| crystal | symmetry | system | functional | remark | result |
|---|---|---|---|---|---|
| insertion reaction Si(CH3)4 + SiHCl → CH3SiHClSi(CH3)2CH3 in the gas phase | - | - | ωB97X-D3(BJ) | - | Hirshfeld charge on the less positive Si at the reaction site in the product 0.25 e; Hirshfeld charge on the more positive Si at the reaction site in the product 0.28 e |
| tantalum boride (TaB2) | P6/mmm | single additional Ge atom, occupying a B site after displacing its B atom | r²SCAN | - | Ge site moment, m(Ge) 0 μ_B; V_rel 23.5 Å³; nearest Ge–B separation 1.97 Å |
| OH-terminated α-cristobalite SiO2(101) with 4.9 OH nm⁻² as single silanols | - | reaction O-Al(NMe2)2* + H2O → O-Al(NMe2)(OH)* + HNMe2 (co-reactant's ligand exchange; following O-H* + Al(NMe2)3 → O-Al(NMe2)2* + HNMe2; the grafted Al is bonded to one O and one OH of the surface), 1.63 nm² surface cell | rev-vdW-DF2//r2SCAN+rVV10 | r2SCAN+rVV10 missed its lab check on barriers; a barrierless path may exist | activation energy from the adsorbed state 0.01 eV; transition state energy ETS referenced to the non-interacting reactants -0.75 eV; reverse energy barrier from the product state before desorption 0.92 eV |
| dissociation of adsorbed HCl into adsorbed Cl and H on Rh(100) | - | - | optB88-vdW//rev-vdW-DF2 | the same calculation in rev-vdW-DF2 missed its lab check; no saddle, as the path falls straight to the products; a reactant or product has no intact minimum | peak energy of the proposed reaction pathway with respect to the gaseous reactant -0.31 eV |
| 2H-WS2 | P6_3/mmc | H_i–Ta_W complex, 2H polytype, at the measured lattice, charge 0, C2v symmetry, local vibrational mode: the 3rd highest of 4 | GGA-PBEsol | - | harmonic vibrational wavenumber 659 cm-1 |
| diamond cubic Si | Fd-3m | Au on Si's site next to Se on Si's site, charge 0, spin 1/2, about Cs symmetry, nucleus: Si with 4 Si at 2.36 to 2.37 Å, 5.9 Å from the atom with the most spin, mean of 2 alike | DD-PBE0 on HSE06 geometries | sensitive to the k-mesh; the isotropic part lacks core polarization | isotropic ²⁹Si hyperfine parameter A_iso -30.8 MHz; b(²⁹Si) (A∥ = a + 2b) -4.36 MHz |
| AlN(10-10)-supported Co_6 cluster (bare support) | - | non-reacted adsorption configuration | GGA-PBEsol | the same calculation in r2SCAN+rVV10 missed its lab check; a larger cell may hold a lower, longer shape; the flat form isn't level | heaped or upright minus flat-lying energy difference -0.01 eV |
| magnesium oxide (MgO) | Fm-3m | Sc_Mg–Al_Mg complex, charge +1, spin 1/2, about C2v symmetry, nucleus: Sc with 6 O at 2.13 to 2.20 Å, part of the defect and with the most spin | r2SCAN on HSE06 geometries | not checked against measurements | e²qQ/h of ⁴⁵Sc 5.06 MHz |